DFT results

At the r²SCAN+rVV10 level, the reaction Al-O + HCl → Al-Cl + H-O of one molecule with one Al-O bond in amorphous phase of Zr2Al2O7 (at one 1.85 Å bond picked for a low transition state, with the attacked Al bonded to 5 O, and the leaving O to 1 Al and 3 Zr at angles of 91°, 101° and 110° to the bond, before the molecule comes) (remark: a learned potential made the glass) shows an attacked-Al Bader charge of 2.50 e and a net Bader charge on the departing O of -1.44 e.
At the r²SCAN+rVV10 level, the reaction Al-O + H2 → Al-H + H-O of one molecule with one Al-O bond in amorphous phase of Al2SiO5 (in the pre-reaction complex at one representative 1.76 Å Al–O bond, attacked Al coordinated by 4 O, leaving O by 3 Al at 114° and 128° to that bond) (remark: a learned potential made the glass) shows an attacked-Al Bader charge of 2.49 e, a net Bader charge on the departing O of -1.66 e, an atoms-in-molecules (AIM) net charge of the molecule's attacking hydrogen of -0.03 e and a Bader charge on the transferred H atom of 0.02 e.